Simulation summary

Compound & Symmetry & Case & Theory & Remark & Result \\
\hline
dried a-SiO2 with strained, exposed Si atoms and 1.4 free OH groups per nm² & - & C atom (bonded to H and 2 O) of intact adsorbed HCOOH, adsorbed at an areal density of 0.69/nm² & HSE06 ΔSCF on r²SCAN+rVV10 geometries & not checked against measurements; one small patch, and a learned potential made the glass; the surface is metastable, as it has a lower form; at best metastable, as a reacted form is lower; less sure, as electrons probably drifted into a level that the hole pulls down & C 1s binding energy shift vs. gaseous HCOOH (reference C bonded to H and 2 O) 1.17 eV \\
aluminum nitride AlN & - & cadmium dopant on an aluminum site, most favourable atomic arrangement for each defect charge & DFT (r2SCAN) & not checked against measurements & acceptor ionization energy (-/0) 0.66 eV; d(E_T − E_V)/dp, 0/-1 level 3 meV/GPa; ∂(E_CBM − ε(0/-1))/∂P 39 meV/GPa \\
3C-SiC & F-43m & germanium dopant on a carbon site, atoms exchanged with reservoirs of the pure elements & rev-vdW-DF2 with HSE06 band edges & not converged with the cell's size; not checked against measurements & E_form (E_F at midgap) 4.61 eV; stable charge state q at midgap E_F 0.00 e \\
dissociation of adsorbed SiH2Cl into adsorbed SiH2 and an adsorbed Cl atom on Si-terminated PtSi(011) (axes b < a < c) & - & - & RPBE//rev-vdW-DF2 & no saddle, as the path falls straight to the products & activation energy along the proposed path, from the adsorbed reactant 0.63 eV \\
gas-phase dissociation TiCp(NH2)2⁻ → Ti(NH2)2⁻ + Cp & - & - & ωB97M-V//ωB97X-D3(BJ) & not checked against measurements & fragmentation energy at 0 K 3.79 eV \\
monolayer of MoS2 & - & one impact of a neutral 5 eV H atom, incident along the normal, aimed at a point 0.1 Å from the highest Mo atom, on a line that passes 1.77 Å from S at the top and 1.80 Å from S at the top, slab at 0 K, depths below the host's highest atom, negative above it & r²SCAN molecular dynamics & one trajectory, not a mean & ΔPE at 65.2 fs 0.17 eV \\
the reaction RuCl4* + H* → RuCl3* + HCl* on Al-terminated RuAl(100) & - & - & r²SCAN+rVV10//rev-vdW-DF2 & this method puts whole depositions too far uphill; a bond is so stretched that an adsorbate may be little more than its pieces & reaction energy with each species adsorbed separately 1.75 eV \\
a free-standing (001) film of 6 cation layers cut from polar orthorhombic (Pca21) Hf0.5Zr0.5O2 & - & polar axis c, Hf and Zr in alternate planes, with 2 H2O taken up on each face per 26 Å² cell, faces named by its polarization as cut & LDA on r²SCAN+rVV10 geometries & not checked against measurements; the film left that phase as it relaxed, and what it became depends on the search; sensitive to the arrangement of H & ΔE_vac (P+ surface minus P− surface) 0.00 eV \\
gas-phase reaction Se(OMe)2 + H2O → Se(OH)(OMe) + MeOH & - & - & PBE0-D3(BJ) & - & transition-state imaginary wavenumber (magnitude) 137 cm⁻¹; d(O-H) of the breaking bond in the transition state 1.608 Å; d(Se-O) of the breaking bond in the transition state 2.150 Å; internuclear distance of the partially formed O-H bond in the activated complex 1.000 Å; internuclear distance of the partially formed Se-O bond in the activated complex 2.006 Å \\
hydrogen-passivated Si0.5Ge0.5(100)-2×1 surface (one H on each dimer atom) & - & C atom (in C7H7O; bonded to H and 2 C; one of 5 alike) of reacted benzaldehyde (turned into C7H7O (with H from the slab, on Si)), adsorbed at an areal density of 0.82/nm² & r²SCAN on r²SCAN+rVV10 geometries & one random arrangement of the alloy; other products may be lower & initial-state Bader charge of C (no core hole) -0.04 e; net Bader charge of the core-ionized carbon atom, core-hole charge included -1.24 e; core-hole-induced increase in the adsorbate's Bader electron count (overestimates CT) 0.09; range (max − min) of C 1s shifts over like atoms in the initial-state approximation 0.14 eV \\
bare (100)-oriented silicon surface with asymmetric dimers in a primitive (2×2) pattern & - & C atom (bonded to 2 F and C, and to Si of the surface; one of 2 alike) of intact adsorbed hexafluorobutadiene, adsorbed at an areal density of 0.85/nm² & HSE06 ΔSCF on r²SCAN+rVV10 geometries & its lab check passed, but had no case like this & C 1s core-electron binding energy (CEBE) from the adsorbate-free substrate's vacuum level on a scale anchored to one measured line 293.17 eV \\
amorphous Si3N4 with 4.3 NH2 and 4.3 NH per nm² & - & reaction [C5H7O2]* + MoCl5 → Cl* + [C5H7O2]MoCl4 at a full inhibitor layer of acetylacetone (enol) (bound by Hacac + NH2* → C5H7O2* + NH3; 3.4 per nm²), less one molecule per cell,, 1.16 nm² cell, gas at 10 Pa & transition-state theory on rev-vdW-DF2//r²SCAN+rVV10 & not checked against measurements; its edge-sharing tetrahedra may be unusually reactive; one patch of a glass that a learned potential made; the slab has a lower form; with estimated vibrations & lg(k/s⁻¹) for the reaction starting from the adsorbed state, 400 °C -10.9 \\